First-principles data

compound, symmetry, case, functional, surface energy [J/m²]
MgTaRh2, P4/mmm, (103) surface, r2SCAN, 1.7
Bi4MgO9(11-2) slab, "P2/c, monoclinic", -, r2SCAN, 0.7